Simulation summary

orthorhombic SiS2 by LC-ωPBE -> computed minimum direct band gap 9.826 eV
C6Cl2N4S2 [P21/c] by DD-RSH-CAM -> computed bandgap 3.01 eV